DFT results

According to DFT-r2SCAN, Zn2Sn4S3Se3 (space group C2/m, no. 12) (pressure: 4.5 GPa) has a longest distance from S to its first shell of neighbours of 2.863 Å and a change in volume of -8.071 %.
According to DFT-HSE06, Cd4MnPd5 (space group P4/mmm) (remark: not the ground state) has a net moment of 0.49 μB per atom.